Computed values

- Rb$_2$PbCr$_2$O$_8$ in R-3m: r2SCAN electron eff. mass (ab plane) 1.3 m₀
- barium bismuthate in C2/m: r2SCAN Drude plasma energy ħΩ_p 2.29 eV, √⟨v_F²⟩ 4.90 ×10⁵ m/s, ρλ 46.6 ×10⁻¹⁶ Ω m², lowest Drude plasma frequency 0.17 eV, plasma frequency along the direction where it is highest 3.53 eV, figure of merit ρλ along the optimal transport axis 19.9 ×10⁻¹⁶ Ω m²